W in Im-3m, #229, point defect O(i), lowest-energy site, O coordinated by 4 W, relative to gas-phase O2 / PBEsol on rescaled r²SCAN geometries (remark: the same calculation in r2SCAN missed its lab check on heats of solution) / E_sol (no ZPE) 0.66 eV / zero-point-corrected dissolution energy (zero-point term from r²SCAN) 0.73 eV
Ni3Al in Pm-3m, #221, O bound to the Al vacancy, O coordinated by 4 Ni and 1 Al, vacancy formation energy included, O from H2O releasing H2, removed Al referenced to elemental Al / PBEsol on rescaled r²SCAN geometries (remark: not checked against measurements; run without spin, though r2SCAN would give the crystal moments) / E_sol (no ZPE) 5.12 eV / zero-point-corrected dissolution energy (zero-point term from r²SCAN) 4.91 eV
TiSi2 in Fddd, interstitial W / RPBE on r²SCAN geometries (remark: not checked against measurements; it pushes an atom of Ti off its site) / impurity formation energy of W with μ_W = E_bulk(W) 3.12 eV
Ni3Si in Pm-3m, #221, O bound to the Si vacancy, O adjacent to 4 Ni, relative to the defect-free crystal and gas-phase O2, pure Si as reservoir for the removed Si / r²SCAN+rVV10 on rescaled r²SCAN geometries (remark: not checked against measurements) / E_sol (no ZPE) 3.31 eV / zero-point-corrected dissolution energy (zero-point term from r²SCAN) 3.32 eV
Ru interstitial in amorphous SiBCN with an H content of 8%, +3 charge state, Fermi level at the middle of the gap, averaged over supercells using the most stable site in each / PBEsol on r²SCAN geometries (remark: not checked against measurements; the glass is a bond-switching model; the guest binds to a flaw of the glass in some cells; the glass settled further in some cells; charge or spin leaves the guest in some cells) / solution energy with bulk ruthenium as the reference state 3.41 eV / incorporation energy relative to an isolated Ru atom -4.35 eV
additional copper atom in the amorphous MgSiO3 matrix, +2 charge state, Fermi level at the middle of the gap, averaged over supercells using the most stable site in each / r²SCAN+rVV10 on r²SCAN geometries (remark: not checked against measurements; a learned potential made the glass; the glass settled further in some cells) / solution energy with bulk copper as the reference state 2.57 eV / incorporation energy relative to an isolated Cu atom -1.56 eV
additional ruthenium atom in the amorphous ZrO2 matrix, -1 charge state, Fermi level at the middle of the gap, averaged over supercells using the most stable site in each / HSE06 on r²SCAN geometries (remark: not checked against measurements; a learned potential made the glass) / incorporation energy relative to an isolated Ru atom -0.70 eV
additional ruthenium atom in the amorphous LaAlO3 matrix, +1 charge state, Fermi level at the middle of the gap, averaged over supercells using the most stable site in each / PBEsol on r²SCAN geometries (remark: not checked against measurements; a learned potential made the glass) / solution energy with bulk ruthenium as the reference state 3.12 eV / incorporation energy relative to an isolated Ru atom -4.65 eV
an extra Ag atom in amorphous Na2Si2O5, charge +1, Fermi level at mid-gap, mean over cells' lowest sites / DFT-r2SCAN (remark: not checked against measurements; a learned potential made the glass) / solution energy with bulk silver as the reference state 1.47 eV / incorporation energy relative to an isolated Ag atom -1.40 eV
an extra Mo atom in amorphous Ta4N5, relaxed from the largest voids, mean over sites / DFT-r2SCAN (remark: not checked against measurements; a learned potential made the glass; the glass settled further at some sites) / solution energy with bulk molybdenum as the reference state 1.14 eV
an extra Sr atom in organosilicate glass (SiCOH) with one methyl group to each Si, charge +1, Fermi level at mid-gap, mean over cells' lowest sites / DD-PBE0 on r²SCAN geometries (remark: not checked against measurements; the glass is a bond-switching model) / incorporation energy relative to an isolated Sr atom -1.79 eV
WN in Pm-3m, #221, point defect Mo(W), element-rich limits at μi = μi(pure element) or where a vacancy formation energy reaches zero, other compounds neglected / PBEsol on r²SCAN geometries (remark: not checked against measurements) / defect formation energy of dissolved Mo, W-rich chemical potentials, bulk Mo reference -0.04 eV / defect formation energy of dissolved Mo, N-rich chemical potentials, bulk Mo reference -1.13 eV
OsAl in Pm-3m, #221, point defect C(i), most favorable C site, 2 Al + 4 Os coordination, μ_C = μ(diamond) / DFT-r2SCAN (remark: not checked against measurements) / E_sol (no ZPE) 1.57 eV
Ti2AlC in P63/mmc, Ru on Al's site / DFT-r2SCAN (remark: not checked against measurements) / solution energy of Ru relative to bulk Ru and bulk Al 1.34 eV
SiOCN glass (H atomic fraction 11%, model stoichiometry Si40O40N18C10H14), one He atom, at the minimum-energy site of one simulation cell, centre 2.88 Å from the closest atom of the guest-free glass, closest contact He···H = 2.87 Å / r²SCAN on r²SCAN+rVV10 geometries (remark: not checked against measurements; the glass is a bond-switching model) / incorporation energy relative to the isolated gas species (negative if bound) -0.01 eV
Ta2AlC in P63/mmc, interstitial Cu / optB86b-vdW on r²SCAN geometries (remark: not checked against measurements) / impurity formation energy of Cu with μ_Cu = E_bulk(Cu) 0.71 eV
IrSi in Pnma, #62, C bound to the Si vacancy, C neighboring 4 Ir, incl. Si vacancy formation, μ_C from CH4 with H2 as product, μ_Si from pure Si / RPBE on rescaled r²SCAN geometries (remark: not checked against measurements) / E_sol (no ZPE) 5.34 eV / zero-point-corrected dissolution energy (zero-point term from r²SCAN) 4.78 eV
an extra Li atom in porous organosilicate glass (SiCOH) with two methyl groups to three Si, charge +1, Fermi level at mid-gap, mean over cells' lowest sites / PBEsol on r²SCAN geometries (remark: not checked against measurements; the glass is a bond-switching model) / solution energy with bulk lithium as the reference state -1.34 eV / incorporation energy relative to an isolated Li atom -3.01 eV
TaN in P-62m, H trapped at a vacancy of N, H next to 5 Ta and 2 N, including the vacancy's formation, H taken from H2 gas, removed N referred to the pure element / DFT-r2SCAN (remark: not checked against measurements) / E_sol (no ZPE) 3.88 eV / heat of solution with zero-point correction 3.92 eV
added Mo atom in a-SiN:H (H content 20 at.%), +3 charge state, Fermi level at the middle of the gap, averaged over supercells using the most stable site in each / PBEsol on r²SCAN geometries (remark: not checked against measurements; the glass is a bond-switching model; the guest binds to a flaw of the glass in some cells) / solution energy with bulk molybdenum as the reference state 5.94 eV / incorporation energy relative to an isolated Mo atom -1.18 eV
amorphous SiO2 of ordinary density, built by bond switching, one NH3 molecule, at one cell's lowest site, centred 2.36 Å from the nearest atom of the undisturbed glass, closest contact N to Si 2.00 Å / rev-vdW-DF2 on r²SCAN+rVV10 geometries (remark: not checked against measurements; the glass is a bond-switching model) / incorporation energy relative to the isolated gas species (negative if bound) -0.73 eV
TiC in Fm-3m, #225, point defect Ru(i) / optB86b-vdW on r²SCAN geometries (remark: not checked against measurements) / impurity formation energy of Ru with μ_Ru = E_bulk(Ru) 7.72 eV
Ni in Fm-3m, N trapped at a vacancy, ferromagnetic, N next to 5 Ni, including the vacancy's formation, N taken from NH3 with release of H2 / PBEsol on rescaled RPBE geometries (remark: not checked against measurements) / E_sol (no ZPE) 2.87 eV / energy of solution E_sol corrected for zero-point vibrations using RPBE frequencies 2.46 eV
GeS2 glass, one Ar atom, at the minimum-energy site of one simulation cell, centre 3.77 Å from the closest atom of the guest-free glass, closest contact Ar···S = 3.76 Å / r²SCAN+rVV10 (remark: not checked against measurements; a learned potential made the glass) / incorporation energy relative to the isolated gas species (negative if bound) -0.25 eV / solution-energy zero-point correction ΔE_ZPE 0.01 eV
SiCO glass without hydrogen (carbon content 9 at.%, represented by Si42C10O64), one He atom, at one cell's lowest site, centred 2.97 Å from the nearest atom of the undisturbed glass, closest contacts He to O 2.98 Å and He to O 3.07 Å / r²SCAN+rVV10 (remark: not checked against measurements; the glass is a bond-switching model) / incorporation energy relative to the isolated gas species (negative if bound) -0.05 eV / solution-energy zero-point correction ΔE_ZPE 0.02 eV
additional nickel atom in the amorphous CaMgSi2O6 matrix, +2 charge state, Fermi level at the middle of the gap, averaged over supercells using the most stable site in each / r²SCAN+rVV10 on r²SCAN geometries (remark: not checked against measurements; a learned potential made the glass) / solution energy with bulk nickel as the reference state 1.39 eV / incorporation energy relative to an isolated Ni atom -3.46 eV
one extra Cu atom in organosilicate glass (SiCOH) with a 1:1 methyl:Si ratio, +1 charge state, Fermi level at the middle of the gap, averaged over supercells using the most stable site in each / DD-PBE0 on r²SCAN geometries (remark: not checked against measurements; the glass is a bond-switching model) / incorporation energy relative to an isolated Cu atom -1.52 eV
amorphous ZrO2, one N2 molecule, at one cell's lowest site, centred 0.74 Å from the nearest atom of the undisturbed glass, closest contact N to Zr 2.43 Å / PBE0-D3(BJ) on r²SCAN+rVV10 geometries (remark: not checked against measurements; a learned potential made the glass; bonds of the glass change; for the intact gas, which may also react with the glass) / incorporation energy relative to the isolated gas species (negative if bound) 1.74 eV
NiAl in Pm-3m, Ge on Al's site / DFT-r2SCAN (remark: not checked against measurements) / solution energy of Ge relative to bulk Ge and bulk Al 1.17 eV
interstitial Al in densified vitreous SiO2, +1 charge state, Fermi level at the middle of the gap, averaged over supercells using the most stable site in each / PBEsol on r²SCAN geometries (remark: not checked against measurements; the glass is a bond-switching model) / solution energy with bulk aluminum as the reference state 0.63 eV / incorporation energy relative to an isolated Al atom -3.18 eV
RuSi in Pm-3m, #221, Cl bound to the Ru vacancy, Cl coordinated by 6 Si and 2 Ru, vacancy formation energy included, Cl from HCl releasing H2, removed Ru referenced to elemental Ru / RPBE on rescaled r²SCAN geometries (remark: not checked against measurements) / E_sol (no ZPE) 7.01 eV / zero-point-corrected dissolution energy (zero-point term from r²SCAN) 7.01 eV
additional potassium atom in the amorphous WO3 matrix, +1 charge state, Fermi level at the middle of the gap, averaged over supercells using the most stable site in each / r²SCAN+rVV10 on r²SCAN geometries (remark: not checked against measurements; a learned potential made the glass) / solution energy with bulk potassium as the reference state -5.17 eV / incorporation energy relative to an isolated K atom -6.09 eV